Computed values

1. tetragonal Sc5Zr2Ta3Os10 in I4/mmm, (100)-oriented surface: r²SCAN work function 4.41 eV
2. monoclinic Ir5Si4 in P2/m, (10-1)-oriented surface: r²SCAN work function 4.92 eV
3. orthorhombic CoNi in Pmma, (011)-oriented surface: r²SCAN work function 4.77 eV
4. tetragonal Zr2NbSi2 in P4/mbm, (211)-oriented surface: r²SCAN work function 3.91 eV
5. HfWN2 in P63/mmc, (10-14) surface: r²SCAN work function 3.53 eV
6. Zr2CrAl3 in R-3m, (11-23) surface: r²SCAN work function 4.03 eV
7. LiNi5Sn3 in Cmcm, (312) surface, no spin: r²SCAN work function 3.82 eV
8. trigonal HgSb2 in P-3m1, (0001)-oriented surface: r2SCAN+rVV10 work function 4.20 eV
9. orthorhombic Pt2Sb in Pnma, (012)-oriented surface: r²SCAN work function 4.72 eV
10. orthorhombic Pd2Pt3Al2 in Ibam, (010)-oriented surface: r²SCAN work function 4.76 eV
11. cubic LiScRuTe in F-43m, (110)-oriented surface: r²SCAN work function 2.65 eV
12. tetragonal La3Mo2N6 in I4/mmm, (001)-oriented surface: r²SCAN work function 1.70 eV
13. tetragonal TlCaN in P4/nmm, (110)-oriented surface: r²SCAN work function 3.42 eV
14. tetragonal LuPa3N4 in P4/nmm, (111)-oriented surface: r²SCAN work function 2.34 eV
15. tetragonal Ca5Ag2Sb in I4/mcm, (102)-oriented surface: r2SCAN+rVV10 work function 3.04 eV
16. monoclinic MnAg3Au2 in C2/m, (101)-oriented surface: r²SCAN work function 4.38 eV